Simulation summary

According to HSE, Ca7SnV8O16 (space group C2, #5) has a magnetization M of 0.00 μ_B/atom.